Calculated properties

1. Co₃Mn₂Pd₂Ni (P-4m2): MACE-MPA-0 (machine-learned potential) lowest optical phonon at the zone centre (negative if imaginary) 101.5 cm⁻¹
2. LaLu₅IrS₂ (Amm2): r2SCAN+SOC volume 23 Å³/atom
3. CaPdPtGe₂ (I-4m2): r2SCAN+SOC energy of formation -0.8 eV/atom
4. CaRh₃Ge₂ (P6/mmm), ε_[0001] = -3%, uniaxial: r2SCAN volume 17 Å³/atom
5. W₃MoO₁₂ (I4mm): PBEsol energy of formation -2.2 eV/atom
6. Mn7Ga2O6 (C2/m): PET-OMat-S (machine-learned potential) bulk modulus 53 GPa
7. BaScSiF (P4/nmm): r2SCAN volume 25 Å³/atom
8. Mn₂SnAl (P4/mmm): HSE03 net moment 1.7 μB/atom
9. La₂Al₂Pb₃Ge (P3m1), ε_[11-20] = -1.6%, uniaxial: r2SCAN density of states within about 0.2 eV of the Fermi level 0.499 states/eV per atom
10. W₂TiO₆ (P-6m2): PBEsol (remark: doubtful: it includes the strain energy of another functional's geometry) energy of formation -2.2 eV/atom
11. Ga₂Al₂N₃P (R3m): LDA (remark: doubtful: it includes the strain energy of another functional's geometry) energy of formation -1.0 eV/atom
12. TiFeCoIn (F-43m), on the lattice of TiFeCoAl: MACE-MPA-0 (machine-learned potential) shear modulus (Hill average) 115.5 GPa, Young's modulus (Hill average) 303.0 GPa, elastic constant C11 367.5 GPa, elastic constant C12 219.5 GPa, elastic constant C44 155.6 GPa, Poisson's ratio (Hill average) 0.312
13. LaY₂ScP₄ (Imma), (001) in-plane biaxial strain of -2.25%: r2SCAN energy relative to the unstrained cell 13.55 meV/atom, mean in-plane stress, positive in tension -4.277 GPa
14. La6AgAuO12 (C2/m), -3% biaxial strain in the (001) plane: PBEsol mean in-plane stress, positive in tension -8.341 GPa
15. Pd₁₀AlGaAs₂ (I4/mmm): SevenNet-l3i5 (machine-learned potential) bulk modulus 155 GPa
16. Ca6Cd2N (Fm-3m), -1% biaxial strain in the (111) plane: r2SCAN density of states within about 0.2 eV of the Fermi level 0.720 states/eV per atom, energy relative to the unstrained cell 1.346 meV/atom, mean in-plane stress, positive in tension -0.771 GPa
17. V₃Se₂Te₄ (P-6m2): optB86b-vdW largest spin moment on one atom 0.890 μB
18. RbClF₆ (R-3m): BEEF-vdW (remark: doubtful) hole mass (harmonic mean over directions) 5.616 m_e
19. ScPtCo₂ (P4/mmm), 90° spin spiral: r2SCAN (remark: doubtful: it relaxed to a cell whose proportions differ from the given one's by over 8%) density of states within about 0.4 eV of the Fermi level 0.518 states/eV per atom, largest spin moment on one atom 1.681 μB, energy relative to the parallel start -9.023 meV per Co atom
20. Au₄Ni₃ (Cm): PBEsol density of states within about 0.2 eV of the Fermi level 1.207 states/eV per atom, spin polarisation near the Fermi level -51.64 %, largest spin moment on one atom 0.315 μB
21. Ga₃B₂As₅ (Imm2): MS0 (remark: doubtful) mean electron mass 0.36 m_e
22. LiTaTe₂ (P6₃/mmc): PBEsol (remark: without LO-TO splitting) top optical phonon 348 cm-1
23. Ti₃Rh₆SnPb₂ (Immm): r2SCAN density of states within about 0.4 eV of the Fermi level 0.545 states/eV per atom
24. CaCoSb₂ (P4/nmm): BLYP density of states within about 0.2 eV of the Fermi level 0.514 states/eV per atom, spin polarisation near the Fermi level 11.20 %, largest spin moment on one atom 0.569 μB
25. Ni₃AgIn₅ (I-4m2): r2SCAN density 8.260 g/cm³, mean distance to the nearest neighbour 2.626 Å, lattice constant a 4.330 Å, lattice constant c 18.40 Å, mean distance from the Ni site to its 8 nearest neighbours 2.653 Å
26. MgRh₂S₄ (Fd-3m): HSE06 calculated smallest direct gap 2.244 eV
27. Ba2MgMnO6 (Fm-3m): CHGNet 0.3.0 (machine-learned potential) shear modulus (Hill average) 41.79 GPa, Young's modulus (Hill average) 110.5 GPa, elastic constant C11 152.6 GPa, elastic constant C12 79.48 GPa, elastic constant C44 45.68 GPa, Poisson's ratio (Hill average) 0.323
28. KTlCdZrS₄ (I222): PBEsol volume 25 Å³/atom
29. In5GaAlN7 (R3m), -0.5% uniaxial strain along [0001]: GFN1-xTB (tight binding) volume 13 Å³/atom
30. HgZn₃S₃Te (R3m): Stillinger-Weber (force field) (remark: without LO-TO splitting) top optical phonon 452 cm-1
31. rutile-type zirconia: PBEsol energy of formation -3.5 eV/atom; vs experimental value: ZrO2 (phase not stated): formation enthalpy = -3.803 eV/atom (298 K)
32. Be₂Cd₃SSe₄ (I-4m2), in the Be₂Zn₃SSe₄ lattice: HSE06 calculated smallest direct gap 2.354 eV